In the lab, CSi (6H, P63mc) shows a defect level below the conduction band of 70 meV (for P, donor, one of two levels) and a defect level below the conduction band of 0.085 eV (for P, donor). We ran r2SCAN with HSE06 band edges + a hydrogenic model with r2SCAN's band mass on P incorporated on the C sublattice in zinc-blende CSi (remark: this method missed its lab check) and found that its donor level (0/+) above Ev is 2.19 eV and its donor level (0/+) below Ec is 0.04 eV. We ran PBEsol ΔSCF on r2SCAN geometries on a Mo atom (bonded to 2 O at 2.04 to 2.22 Å and 8 Mo at 2.58 to 3.25 Å; in the electrode's outer plane) in a stack of monoclinic HfO2(010) film with Mo(110) top and bottom electrodes and 5.6 × 10¹⁴ cm⁻² of extra oxygen (remark: atoms' shifts narrowly missed their lab check; one small model of the interface) and found that its BE(Mo 3d5/2) from the Fermi level after calibration against a single measured line is 228.36 eV, its Mo 3d binding energy shift relative to the average peak position in the electrode interior is 0.18 eV, its initial-state ΔBE(Mo 3d) vs. mean line in the electrode interior is 0.33 eV and its core-hole screening contribution to the Mo 3d binding energy shift from the average line position inside the electrode is -0.15 eV. We ran DLPNO-CCSD(T)/CBS//B3LYP-D4 plus ωB97M-V/SMD solvation on the aqueous reaction H3PO4 + [Si(OH)3(OIn(OH)3)]⁻ → [P(O)(OH)2(OIn(OH)3)]⁻ + Si(OH)4 (1 mol dm⁻³ in pure water, undissociated forms, no explicit solvent) (remark: checked against only a few measurements) and found that its ΔG_rxn at 25 °C is -42.7 kJ/mol. When t-BaTiO3(001) (space group P4mm) between Ru-terminated RuAl(001) electrodes in short circuit (16 cation planes thick, ending in TiO2 below and BaO above, CsCl-type RuAl strained to fit the film, abrupt single-domain model, polarized toward the top interface) is calculated with r2SCAN+rVV10 (remark: not checked against measurements; the electrode is strained by up to 5.9%; carriers spilled into the film in r2SCAN+rVV10, so barriers and fields reflect a pinned band edge, not the interface), the normalized out-of-plane polarization P/P_bulk in the middle of the film is 64 %.